{"compound": "pristine (010) facet of β-phase Ga2O3", "system": "surface O atom (bonded to 4 Ga; 1.5 Å below the adsorbate-free surface's top heavy atom) beside reacted BCl3 (split into BCl2 (on Ga and O) and Cl (on Ga)), surface coverage 0.73 nm⁻²", "method": "r2SCAN ΔSCF on r2SCAN+rVV10 geometries", "remark": "its lab check passed, but had no case like this; the surface is metastable, as it has a lower form; other products may be lower", "core-level O 1s binding energy (from the vacuum level of the adsorbate-free surface, calibrated to one measured line) [eV]": 536.84, "core-level O 1s binding-energy shift (relative to the substrate's own line) [eV]": 0.50, "initial-state part of the O 1s shift (relative to the substrate's own line) [eV]": 0.86, "final-state (screening) part of the O 1s shift (relative to the substrate's own line) [eV]": -0.36}
{"compound": "hydroxylated α-Al2O3 (0001) facet with bridge-bonded OH at a surface concentration of 15.3/nm²", "system": "surface O atom (bonded to H and 2 Al, and to Ga of the adsorbate; 0.1 Å above the adsorbate-free surface's top heavy atom) beside the adsorbed product of the step O-H* + O-GaEt2* → (O)2GaEt* + C2H6 (earlier: GaEt3 binds at O-H and loses Et as C2H6), surface coverage 0.73 nm⁻²", "method": "r2SCAN ΔSCF on r2SCAN+rVV10 geometries", "remark": "its lab check passed, but had no case like this; the product may have lower forms", "core-level O 1s binding energy (from the vacuum level of the adsorbate-free surface, calibrated to one measured line) [eV]": 536.78, "core-level O 1s binding-energy shift (relative to the substrate's own line) [eV]": 2.54, "initial-state part of the O 1s shift (relative to the substrate's own line) [eV]": 1.97, "final-state (screening) part of the O 1s shift (relative to the substrate's own line) [eV]": 0.57}
{"compound": "hydroxylated w-ZnO(0001) with a bridging OH coverage of 5.6 nm⁻²", "system": "surface O atom (bonded to H and 2 Zn; donating an H bond to O; 0.1 Å above the adsorbate-free surface's top heavy atom) beside intact adsorbed C2H4, surface coverage 0.92 nm⁻²", "method": "PBEsol ΔSCF on r2SCAN+rVV10 geometries", "remark": "the slab has an unscreened polarization field; the slab's own field lowers the top's lines by roughly 0.2 eV against the substrate's; a bond of the surface opens", "core-level O 1s binding energy (from the vacuum level of the adsorbate-free surface, calibrated to one measured line) [eV]": 533.97, "core-level O 1s binding-energy shift (relative to the substrate's own line) [eV]": 0.45}
{"compound": "clean (111) surface of aluminum", "system": "O atom (bonded to 3 Al of the surface) of reacted H2O2 (split into H2O (on Al) and O (on Al)), surface coverage 0.91 nm⁻²", "method": "PBEsol ΔSCF on r2SCAN+rVV10 geometries", "remark": "its lab check passed, but had no case like this; other products may be lower", "core-level O 1s binding energy (from the Fermi level, calibrated to one measured line) [eV]": 531.17}
{"compound": "clean (111) surface of rhodium", "system": "O atom (in C5H7O2; bonded to C, and to Rh of the surface) of the adsorbed product of the step Cu(acac)2 → Cu(acac)* + acac*, surface coverage 1.01 nm⁻²", "method": "PBEsol ΔSCF on r2SCAN+rVV10 geometries", "remark": "its lab check passed, but had no case like this; the product may have lower forms", "core-level O 1s binding energy (from the Fermi level, calibrated to one measured line) [eV]": 530.37}
{"compound": "(101) face of alpha-cristobalite SiO2 carrying 4.9 hydroxyls per square nanometre as single silanols", "system": "O atom (in H2IO3Si; bonded to H and O; accepting an H bond from O, donating an H bond to O) of the adsorbed product of the step O-SiH2I* + O3 → O-SiHI(OOOH)* (earlier: SiH2I2 binds at O-H and loses I as HI), surface coverage 0.61 nm⁻²", "method": "PBEsol ΔSCF on r2SCAN+rVV10 geometries", "remark": "its lab check passed, but had no case like this; the product may have lower forms", "core-level O 1s binding energy (from the vacuum level of the adsorbate-free surface, calibrated to one measured line) [eV]": 539.73, "core-level O 1s binding-energy shift (relative to the substrate's own line) [eV]": 1.79}
{"compound": "Mo(110)/a-SiO2/Mo(110) stack with 1.8 extra O atoms per nm²", "system": "O atom (bonded to 1 Si at 1.57 Å and 1 Mg at 1.84 Å with an angle of 123°; bonded to the added Mg; 4.6 Å into the amorphous SiO2 from the electrode's outer plane) at Mg on Si's site (3.2 Å into the amorphous SiO2 from the electrode's outer plane) in a stack", "method": "LAK ΔSCF on r2SCAN geometries", "remark": "atoms' shifts narrowly missed their lab check; one small model of the interface; the stack has a lower, rebuilt form; includes a wider rearrangement of the stack; the oxide's binding energies are probably too high", "core-level O 1s binding energy (from the Fermi level, calibrated to one measured line) [eV]": 530.58}
{"compound": "bare monoclinic HfO2(-111)", "system": "surface O atom (bonded to 3 Hf, and to Zr of the adsorbate; 0.6 Å below the adsorbate-free surface's top heavy atom) beside the adsorbed product of the step ZrCp(NMe2)3 → Zr(C5H5)(NMe2)2* + NMe2*, coverage 0.76 per nm²", "method": "HSE06 ΔSCF on r2SCAN+rVV10 geometries", "remark": "its lab check passed, but had no case like this; the product may have lower forms", "core-level O 1s binding energy (from the vacuum level of the adsorbate-free surface, calibrated to one measured line) [eV]": 535.41, "core-level O 1s binding-energy shift (relative to the substrate's own line) [eV]": -0.07}
{"compound": "clean CoSi2(111) surface with Si–Co–Si trilayer termination", "system": "O atom (in Cl2OW; bonded to W, and to Si and Co of the surface) of reacted WOCl4 (split into Cl2OW (on Co and Si), Cl (on Si) and Cl (on Co and Si)), surface coverage 0.91 nm⁻²", "method": "RPBE ΔSCF on r2SCAN+rVV10 geometries", "remark": "its lab check passed, but had no case like this; other products may be lower", "core-level O 1s binding energy (from the Fermi level, calibrated to one measured line) [eV]": 530.80}
{"compound": "amorphous Ta2O5 with a surface OH density of 4.7 nm⁻²", "system": "surface O atom (bonded to H and Ta, and to Al of the adsorbate; 0.8 Å below the adsorbate-free surface's top heavy atom) beside the adsorbed product of the step O-H* + O-AlMeCl* → (O)2AlCl* + CH4 (earlier: AlMe2Cl monomer binds at O-H and loses Me as CH4), surface coverage 0.79 nm⁻²", "method": "HSE06 ΔSCF on r2SCAN+rVV10 geometries", "remark": "its lab check passed, but had no case like this; one small patch, and a learned potential made the glass; the surface is metastable, as it has a lower form; the product may have lower forms", "core-level O 1s binding energy (from the vacuum level of the adsorbate-free surface, calibrated to one measured line) [eV]": 537.69, "core-level O 1s binding-energy shift (relative to the substrate's own line) [eV]": 2.38}
{"compound": "OH-terminated bixbyite In2O3(111) with a bridging OH density of 3.4 nm⁻²", "system": "surface O atom (bonded to In, and to Sn of the adsorbate; accepting an H bond from O; 0.7 Å above the adsorbate-free surface's top heavy atom) beside the adsorbed product of the step O-H* + Sn(NMe2)4 → O-Sn(NMe2)3* + HNMe2, surface coverage 0.56 nm⁻²", "method": "PBEsol ΔSCF on r2SCAN+rVV10 geometries", "remark": "its lab check passed, but had no case like this; the product may have lower forms", "core-level O 1s binding energy (from the vacuum level of the adsorbate-free surface, calibrated to one measured line) [eV]": 534.27, "core-level O 1s binding-energy shift (relative to the substrate's own line) [eV]": 0.22}
{"compound": "bare monoclinic ZrO2(-111)", "system": "O atom (bonded to H and O, and to Zr of the surface; donating an H bond to O) of intact adsorbed H2O2, coverage 0.75 per nm²", "method": "HSE06 ΔSCF on r2SCAN+rVV10 geometries", "remark": "its lab check passed, but had no case like this; at best metastable, as a reacted form is lower; less sure, as electrons probably drifted into a level that the hole pulls down", "core-level O 1s binding energy (from the vacuum level of the adsorbate-free surface, calibrated to one measured line) [eV]": 538.56, "core-level O 1s binding-energy shift (relative to the substrate's own line) [eV]": 3.38}
{"compound": "orthorhombic Hf0.5Zr0.5O2 between W(001) electrodes with 6.0 more O per nm²", "system": "O atom (bonded to 1 Si at 1.65 Å, 2 Hf at 2.35 to 2.54 Å and 1 Zr at 2.40 Å; bonded to the added Si; 4.1 Å into the orthorhombic Hf0.5Zr0.5O2 from the electrode's outer plane that the polarization points towards) at Si on Zr's site (3.5 Å into the orthorhombic Hf0.5Zr0.5O2 from the electrode's outer plane that the polarization points towards) in a stack", "method": "r2SCAN ΔSCF", "remark": "atoms' shifts narrowly missed their lab check; one small model of the interface; the stack has a lower, rebuilt form; atoms move off their sites; the oxide's binding energies are probably too high", "core-level O 1s binding energy (from the Fermi level, calibrated to one measured line) [eV]": 532.40}
{"compound": "β-Si3N4 (0001) with surface densities of 6.0 nm⁻² for NH2 and 6.0 nm⁻² for NH", "system": "O atom (in a molecule with no bond to the surface; bonded to C and Si; one of 3 alike) of intact adsorbed Si(nPr)(OMe)3, surface coverage 0.67 nm⁻²", "method": "r2SCAN ΔSCF on r2SCAN+rVV10 geometries", "remark": "its lab check passed, but had no case like this", "core-level O 1s binding energy (from the vacuum level of the adsorbate-free surface, calibrated to one measured line) [eV]": 537.40}
{"compound": "Mo(110)/m-HfO2(010)/Mo(110) stack with 5.6 extra O atoms per nm²", "system": "O atom (bonded to 3 Hf at 2.04 to 2.13 Å; 2.6 Å from the defect's centre; 3.8 Å into the monoclinic HfO2(010) from the electrode's outer plane) at interstitial H (1.6 Å into the monoclinic HfO2(010) from the electrode's outer plane) in a stack", "method": "PBEsol ΔSCF on r2SCAN geometries", "remark": "atoms' shifts narrowly missed their lab check; one small model of the interface; the oxide's binding energies are probably too high", "core-level O 1s binding energy (from the Fermi level, calibrated to one measured line) [eV]": 530.78}
{"compound": "TaN(001)/a-Al2O3/TaN(001) stack with 4.8 extra O atoms per nm²", "system": "O atom (bonded to 1 Ta at 1.86 Å and 1 Al at 1.91 Å with an angle of 109°; bonded to the added Ta; 4.1 Å into the amorphous Al2O3 from the electrode's outer plane) at Ta on Al's site (2.4 Å into the amorphous Al2O3 from the electrode's outer plane) in a stack", "method": "LAK ΔSCF on r2SCAN geometries", "remark": "atoms' shifts narrowly missed their lab check; one small model of the interface; the stack has a lower, rebuilt form; the oxide's binding energies are probably too high", "core-level O 1s binding energy (from the Fermi level, calibrated to one measured line) [eV]": 531.04}
{"compound": "clean (110) surface of molybdenum", "system": "O atom (bonded to C and Hf, and to Mo of the surface) of intact adsorbed Hf(MeCp)2Me(OMe), surface coverage 0.65 nm⁻²", "method": "RPBE ΔSCF on r2SCAN+rVV10 geometries", "remark": "its lab check passed, but had no case like this; partly dissociated, with a bond stretched by over 18%; at best metastable, as a reacted form is lower", "core-level O 1s binding energy (from the Fermi level, calibrated to one measured line) [eV]": 532.09}
{"compound": "clean (111) surface of iridium", "system": "O atom (in O3Ru; bonded to Ru, and to Ir of the surface; one of 2 alike) of the adsorbed product of the step RuO4 → RuO3* + O*, surface coverage 0.98 nm⁻²", "method": "RPBE ΔSCF on r2SCAN+rVV10 geometries", "remark": "its lab check passed, but had no case like this; the product may have lower forms", "core-level O 1s binding energy (from the Fermi level, calibrated to one measured line) [eV]": 529.80}
{"compound": "(0001)-oriented hexagonal La2O3 with a hydroxylated surface carrying 10.0 OH sites per nm²", "system": "O atom (in C7H12HfNO; bonded to H and Hf, and to La of the surface; accepting an H bond from O) of the adsorbed product of the step O-Hf(C5H5)(NMe2)2* + H2O → O-Hf(C5H5)(NMe2)(OH)* + HNMe2 (earlier: HfCp(NMe2)3 binds at O-H and loses NMe2 as HNMe2), surface coverage 0.83 nm⁻²", "method": "PBEsol ΔSCF on r2SCAN+rVV10 geometries", "remark": "its lab check passed, but had no case like this; one of several forms of this termination; the surface is metastable, as it has a lower form; the product may have lower forms; a little less sure, as it converged slowly", "core-level O 1s binding energy (from the vacuum level of the adsorbate-free surface, calibrated to one measured line) [eV]": 535.05}
{"compound": "fully OH-functionalized Si(111), one OH per top-layer atom", "system": "surface O atom (bonded to H and Si, and to Hf of the adsorbate; level with the adsorbate-free surface's top heavy atom; one of 2 alike) beside intact adsorbed HfCl4, surface coverage 0.87 nm⁻²", "method": "PBEsol ΔSCF on r2SCAN+rVV10 geometries", "remark": "its lab check passed, but had no case like this; an idealized termination", "core-level O 1s binding energy (from the vacuum level of the adsorbate-free surface, calibrated to one measured line) [eV]": 537.05}
{"compound": "(2×2)-O/Ru(0001) (0.25 ML, hcp hollow)", "system": "O atom (bonded to H and C; donating an H bond to O) of intact adsorbed 2,2,6,6-tetramethyl-3,5-heptanedione (enol), surface coverage 0.57 nm⁻²", "method": "RPBE ΔSCF on r2SCAN+rVV10 geometries", "remark": "its lab check passed, but had no case like this", "core-level O 1s binding energy (from the Fermi level, calibrated to one measured line) [eV]": 532.62}
{"compound": "bare Cu(111)", "system": "O atom (bonded to C and Si, and to Cu of the surface; one of 2 alike) of intact adsorbed Si(OMe)4, coverage 1.14 per nm²", "method": "RPBE ΔSCF on r2SCAN+rVV10 geometries", "remark": "its lab check passed, but had no case like this", "core-level O 1s binding energy (from the Fermi level, calibrated to one measured line) [eV]": 532.91}
{"compound": "AlN(0001) with H2O adsorbed on a quarter of the first-layer Al atoms and OH on all the others", "system": "surface O atom (bonded to H and Al; accepting an H bond from O, donating an H bond to O; level with the adsorbate-free surface's top heavy atom) beside intact adsorbed H2O, surface coverage 1.00 nm⁻²", "method": "r2SCAN ΔSCF on r2SCAN+rVV10 geometries", "remark": "its lab check passed, but had no case like this; the slab has an unscreened polarization field; the surface is metastable, as it has a lower form; the slab's own field lowers the top's lines by roughly 0.55 eV against the substrate's", "core-level O 1s binding energy (from the vacuum level of the adsorbate-free surface, calibrated to one measured line) [eV]": 536.52}
{"compound": "TiN(111)/a-HfO2/TiN(111) stack with 5.2 extra O atoms per nm²", "system": "O atom (bonded to 2 Hf at 2.06 to 2.33 Å and 3 Ti at 2.22 to 2.36 Å; 1.4 Å outside the electrode's outer plane) in a stack", "method": "r2SCAN ΔSCF", "remark": "atoms' shifts narrowly missed their lab check; one small model of the interface; the stack has a lower, rebuilt form; the oxide's binding energies are probably too high", "core-level O 1s binding energy (from the Fermi level, calibrated to one measured line) [eV]": 531.99}
{"compound": "clean (110) surface of tantalum", "system": "O atom (bonded to 3 Ta of the surface) of adsorbed atomic O, surface coverage 0.81 nm⁻²", "method": "PBEsol ΔSCF on r2SCAN+rVV10 geometries", "core-level O 1s binding energy (from the Fermi level, calibrated to one measured line) [eV]": 530.81}